## rutile TiO₂ with 1 Ti replaced by Ca and 2 by Ta in a supercell of 8 formula units, minimum-energy configuration among those examined, no residual stress, sp. gr. Cm, rutile parent-cell axes (a ≤ b)
PBEsol on r2SCAN+rVV10 geometries results
remark: this method missed its lab check
high-frequency dielectric constant along a: 6.06
relative permittivity at optical frequencies for E ∥ b: 6.06
electronic (ion-clamped) permittivity along c: 6.75

## perovskite SrTiO3 with 7 Ba for Sr in 8 formula units, one quasi-random cell, stress-free, space group R3m, pseudocubic axes a ≤ b ≤ c
DFT-PBEsol results
remark: the same calculation in PBEsol on the r2SCAN+rVV10 structure missed its lab check
high-frequency dielectric constant along a: 6.04
relative permittivity at optical frequencies for E ∥ b: 6.04
electronic (ion-clamped) permittivity along c: 6.04

## a (110) superlattice of perovskite SrTiO3 and BaZrO3, 3 and 1 cation planes in turn, stress-free, space group Pmc21, pseudocubic axes a ≤ b
DFT-PBEsol results
remark: the same calculation in PBEsol on the r2SCAN+rVV10 structure missed its lab check; its symmetry isn't settled
high-frequency dielectric constant along a: 5.74
relative permittivity at optical frequencies for E ∥ b: 5.74
electronic (ion-clamped) permittivity along c: 5.23

## (001)-oriented anatase TiO₂/SnO₂ superlattice, alternating layers 3 and 1 cation planes thick, no external stress, P4̄m2 structure, ideal anatase setting with a ≤ b
DFT-PBEsol results
remark: the same calculation in PBEsol on the r2SCAN+rVV10 structure missed its lab check
high-frequency dielectric constant along a: 6.11
relative permittivity at optical frequencies for E ∥ b: 6.11
electronic (ion-clamped) permittivity along c: 5.63

## (Gd, H) co-doped anatase TiO₂ (1 Gd_Ti + 1 H_i in 8 f.u.), most stable arrangement identified, P1 cell fully relaxed at 0 GPa, ideal anatase axis convention with a ≤ b
PBEsol on r2SCAN+rVV10 geometries results
remark: this method missed its lab check
high-frequency dielectric constant along a: 5.90
relative permittivity at optical frequencies for E ∥ b: 6.23
electronic (ion-clamped) permittivity along c: 5.65

## Al-doped rutile TiO₂ with 4 Al replacing Ti and 2 O vacancies per 12 formula units, lowest arrangement found, stress-free, space group Pmma, the ideal rutile cell's axes a ≤ b
PBEsol on r2SCAN+rVV10 geometries results
remark: this method missed its lab check
high-frequency dielectric constant along a: 5.05
relative permittivity at optical frequencies for E ∥ b: 5.05
electronic (ion-clamped) permittivity along c: 5.98

## (Sc, F) co-substituted perovskite SrTiO₃ (1 Sc on Ti sites and 1 F on O sites per 4 formula units), lowest-energy configuration found, zero stress, space group Pm, pseudocubic axes with a ≤ b ≤ c
DFT (LDA) results
remark: the same calculation in PBEsol on the r2SCAN+rVV10 structure missed its lab check
high-frequency dielectric constant along a: 5.57
relative permittivity at optical frequencies for E ∥ b: 5.12
electronic (ion-clamped) permittivity along c: 5.57

## RP-type layered perovskite Sr₃Ti₂O₇, (001) film clamped to the lattice of SrMoO3, space group Fmm2, the ideal Ruddlesden-Popper cell's axes a ≤ b
PBEsol on r2SCAN+rVV10 geometries results
remark: this method missed its lab check; functionals give different space groups
high-frequency dielectric constant along a: 5.36
relative permittivity at optical frequencies for E ∥ b: 5.36
electronic (ion-clamped) permittivity along c: 5.25

## perovskite-phase SrTiO₃ with Ba occupying 4 of the Sr sites in 8 formula units, one quasi-random cell, (001) film clamped to the lattice of SrMoO3, space group Cc, pseudocubic axes a ≤ b
DFT-PBEsol results
remark: the same calculation in PBEsol on the r2SCAN+rVV10 structure missed its lab check; for one orientation of the dopants
high-frequency dielectric constant along a: 6.04
relative permittivity at optical frequencies for E ∥ b: 6.04
electronic (ion-clamped) permittivity along c: 6.24

## TiO₂ in the rutile structure with Hf occupying 5 of the Ti sites in 8 formula units, a single stress-free quasirandom cell of Imm2 symmetry, ideal rutile axes ordered so that a ≤ b
DFT-PBEsol results
remark: the same calculation in PBEsol on the r2SCAN+rVV10 structure missed its lab check
high-frequency dielectric constant along a: 5.29
relative permittivity at optical frequencies for E ∥ b: 5.29
electronic (ion-clamped) permittivity along c: 6.15

## anatase polymorph of TiO₂ with substitution of 1 Ti by Ga and 1 O by Cl in every 8 formula units, most stable arrangement identified, P1 cell fully relaxed at 0 GPa, ideal anatase axis convention with a ≤ b
DFT-PBEsol results
remark: the same calculation in PBEsol on the r2SCAN+rVV10 structure missed its lab check
high-frequency dielectric constant along a: 5.91
relative permittivity at optical frequencies for E ∥ b: 5.21
electronic (ion-clamped) permittivity along c: 5.52

## RP-type layered perovskite Sr₂TiO₄, epitaxial (001) film at +0.5% misfit strain, I4/mmm symmetry, axes referred to the undistorted Ruddlesden-Popper cell, a ≤ b
DFT (LDA) results
remark: the same calculation in PBEsol on the r2SCAN+rVV10 structure missed its lab check
high-frequency dielectric constant along a: 5.13
relative permittivity at optical frequencies for E ∥ b: 5.13
electronic (ion-clamped) permittivity along c: 4.85